The reaction GeH4(g) → GeH3* + H* (dissociative adsorption) at the two atoms of one dimer (bare Si and bare Si) on clean Ge(001)-(2×1) capped with a single atomic layer of Si (slab model with a 2.56 nm² lateral cell) was studied in r2SCAN+rVV10 (remark: not checked against measurements), where its ΔE_ads before reaction (negative if bound) equals -0.46 eV and its product energy referenced to the separated reactants equals -2.42 eV.
Within PBEsol + Boltzmann transport with a constant mean free path, fluorite-type lanthanum dihydride (r2SCAN lattice parameters and atomic positions) (remark: not checked against measurements) is found to have a three-axis-averaged transverse orbital Δρ/ρ(0) at Bℓ = 100 T nm (ℓ the mean free path) of 0.12 %, a three-axis-averaged transverse orbital Δρ/ρ(0) at Bℓ = 1000 T nm (ℓ the mean free path) of 9.0 %, a longitudinal orbital magnetoresistance Δρ/ρ at Bℓ = 100 T nm, averaged over three axes of 0.030 % and a longitudinal orbital magnetoresistance Δρ/ρ at Bℓ = 1000 T nm, averaged over three axes of 2.1 %.
Within PBEsol, the band of the in-plane vibration of H bonded to three Ru (the lower in wavenumber of 2 such; one mode per cell) at the reacting site after the step N2H4 → NHNH2* + H* (N2H4 dissociates at a bond to H) on bare Ru(0001) (1.0 nm² cell) (remark: not checked against measurements; the product may have lower forms) is found to have an integrated IR absorption intensity per cell, polarised along the surface normal of 0.0 km/mol.
In-site-doped In2O3 (Ia-3) with [La]/([La] + [In]) = 3.12% (9.5×10²⁰ cm⁻³) (uncharged dopants in a regular array, each next to 6 oxygen atoms, r2SCAN lattice as before doping, point symmetry 2 at the dopant, SOC ignored) was studied in HSE06 on r2SCAN geometries (remark: not checked against measurements; another form is close in energy, and other methods may prefer it), where its doped-to-undoped conduction band velocity ratio at the filling level for one electron per dopant, corrected for supercell band folding equals 0.99, its retained spectral weight (unfolded conduction band, at the level for 1 electron/dopant) equals 96 %, its lanthanum admixture in the conduction band at the level reached if each dopant gave one electron equals 0.3 % and its CB weight on replaced host atom (undoped, at E_F for n = N_dopant) equals 1.6 %.
The reaction O-H* + Ru(dmpd)2 → O-Ru(dmpd)* + Hdmpd (Ru(dmpd)2 = bis(2,4-dimethylpentadienyl)ruthenium) at a full inhibitor layer of acetic acid (bound by AcOH + OH* → C2H3O2* + H2O; 3.4 per nm²), less one molecule per cell, on amorphous SiO2 with 4.1 OH per nm² (1.45 nm² cell) was studied in HSE06-D3(BJ)//r2SCAN+rVV10 (remark: not checked against measurements; a spectator ligand has slipped on or left its metal; one patch of a glass that a learned potential made; the slab has a lower form), where its adsorbed-product state energy with respect to the isolated reactants equals 0.50 eV.
A pair made of iron in an interstitial position and a substitutional aluminum dopant in silicon (charge +1, spin 2, about Cs symmetry, nucleus: Si with 4 Si at 2.34 to 2.36 Å, 4.81 Å from the atom with the most spin, mean of 2 alike) was studied in PBEsol on HSE06 geometries (remark: the isotropic part lacks core polarization), where its isotropic part of the ²⁹Si hyperfine tensor equals -1.97 MHz and its anisotropic ²⁹Si hyperfine constant b (A∥ = a + 2b) equals -1.24 MHz.
The band of the antisymmetric N-H stretch of weakly hydrogen-bonded NH2 bonded to Si (2 modes per cell) at the reacting site after the step N-H* + Si(nPr)Cl3 → N-Si(nPr)Cl2* + HCl on β-Si3N4(0001) with 6.0 NH2 and 6.0 NH per nm² (1.5 nm² cell) was studied in PBEsol (remark: such values missed their lab check in r2SCAN+rVV10; the product may have lower forms), where its intensity-weighted harmonic frequency ΣI_iω_i/ΣI_i equals 3489 cm⁻¹.
The reaction O(surface) + 2 HBr(g) → 2 Br(surface) + H2O(g) on amorphous InGaZnO4 with 3.4 oxygen atoms per nm² of its clean surface exchanged for bromine at 2 Br per O (periodic surface cell, 1.16 nm² in area) was studied in RPBE//r2SCAN+rVV10 (remark: not checked against measurements; a rebuilt layer, which a real surface needn't reach; one patch of a glass that a learned potential made), where its average reaction energy from zero to this coverage equals -1.77 eV and its coverage-averaged reaction energy, 1.7 nm⁻² → this coverage equals -1.18 eV.
Within scalar-relativistic r2SCAN, an isolated pair of neutral Ar and La atoms (lowest electronic state found) is found to have an energy difference ΔE between the second-lowest and lowest electronic configurations found at a separation of 0.25 Å of 0.66 eV, an energy difference ΔE between the second-lowest and lowest electronic configurations found at a separation of 0.3 Å of 0.75 eV, an energy difference ΔE between the second-lowest and lowest electronic configurations found at a separation of 0.35 Å of 0.94 eV, an energy difference ΔE between the second-lowest and lowest electronic configurations found at a separation of 0.4 Å of 0.81 eV, an energy difference ΔE between the second-lowest and lowest electronic configurations found at a separation of 0.5 Å of 0.36 eV and an energy difference ΔE between the second-lowest and lowest electronic configurations found at a separation of 0.6 Å of 0.99 eV.
Within r2SCAN-D4//ωB97X-D3(BJ), the gas-phase dissociative ionization e⁻ + ZnEtPh → ZnEt + Ph⁺ + 2 e⁻ (remark: not checked against measurements) is found to have an E_th (thermochemical, 0 K) of 11.46 eV.
a single Ru adatom on two layers of pseudomorphic Ag on Mo(110) was studied in transition-state theory on r2SCAN+rVV10 (remark: not checked against measurements; the added element's arrangement is assumed; the prefactor is assumed, and may be tenfold off), where its per-path rate constant for adatom exchange with a surface atom at 25 °C equals 1.2 s⁻¹, its per-path rate constant for adatom exchange with a surface atom at 100 °C equals 370 s⁻¹, its per-path rate constant for adatom exchange with a surface atom at 250 °C equals 260000 s⁻¹ and its per-path rate constant for adatom exchange with a surface atom at 400 °C equals 9.9e+06 s⁻¹.
Molybdenum-site magnesium in 3R-molybdenum disulphide (R3m, rhombohedral) was studied in r2SCAN+rVV10 with HSE06 band edges (remark: a lower state may be missing), where its (0/−) level relative to the valence band maximum equals 0.30 eV, its (0/−) level's depth below the conduction band minimum equals 1.13 eV, its (−/2−) level relative to the valence band maximum equals 0.87 eV and its (−/2−) level's depth below the conduction band minimum equals 0.56 eV.
Within r2SCAN, a Ga atom (bonded to 4 O at 1.80 to 1.88 Å) in non-crystalline Ga2O3 (pristine, quenched model 1) (remark: such values missed their lab check; a learned potential made the glass) is found to have a C_Q(⁷¹Ga) of 16.0 MHz and an asymmetry η_Q of the quadrupole coupling tensor of 0.68.
Within LAK on r2SCAN geometries, an In atom (bonded to 6 O; 2.57 Å from the defect) at interstitial H (charge +1; as a hydroxyl; nearest metals Zn at 2.3 Å, In at 2.6 Å, In at 2.6 Å, Zn at 2.6 Å and In at 2.9 Å) in indium zinc oxide (amorphous, 2 In per 1 Zn) (remark: such values missed their lab check, which had only other elements; a learned potential made the glass) is found to have a C_Q(¹¹⁵In) of -289 MHz.
A surface W atom (bonded to 10 W, and to O of the adsorbate; level with the adsorbate-free surface's top heavy atom; one of 3 alike) beside adsorbed atomic O on pristine W(110) (at a coverage of 0.88/nm²) was studied in RPBE ΔSCF on r2SCAN+rVV10 geometries (remark: its lab check passed, but had no case like this), where its binding energy E_b of the tungsten 4f7/2 level with respect to the Fermi energy after calibration to one experimental line equals 31.48 eV and its W 4f7/2 chemical shift referenced to the substrate's own W 4f7/2 line equals 0.09 eV.
Within transition-state theory on r2SCAN+rVV10, the reaction O-H* + HfCl4 → O-HfCl3* + HCl at a full inhibitor layer of acetylacetone (enol) (bound by Hacac + OH* → C5H7O2* + H2O; 2.5 per nm²) on Ru(0001) surface covered by disordered RuO2 with 3.8 OH/nm² (Ru native-oxide model) (1.57 nm² periodic slab, gas held at 10 Pa) (remark: not checked against measurements; from a constrained structure, not a true saddle; one patch of a glass that a learned potential made; the true top may be higher; with estimated vibrations) is found to have an activation energy of the reaction from the adsorbed state, from the local Arrhenius slope at 250 °C of 0.72 eV, a log10 of the prefactor of the reaction from the adsorbed state in s⁻¹ at 250 °C of 13.1, a log10 of the rate constant from the adsorbed state in s⁻¹ at 250 °C of 6.2 and a lg of the reactive collision probability at the surface at 250 °C of 0.0.